{"compound": "RhSSb", "space_group": "#198", "method": "HSE06", "volume [Å³/atom]": 18.2}